First-principles data

Task: estimate the DFT-r2SCAN result for an O atom (bonded to 2 In and 1 Zn; 2.99 Å from the defect) at an O vacancy holding one H (charge -1; as H on metal; the missing O was bonded to 2 In and 1 Ga; nearest metals Ga at 1.8 Å, In at 2.2 Å, Zn at 2.7 Å, Ga at 3.0 Å and In at 3.2 Å) in low-density a-InGaZnO4 model with ρ = 4.75 g·cm⁻³ (remark: such values missed their lab check; a learned potential made the glass; it may ionize in a larger cell; metals trap two of the electrons, and in HSE06 such forms are almost never as stable as charge +1).
Answer: C_Q(¹⁷O) 5.53 MHz and quadrupolar asymmetry 0.12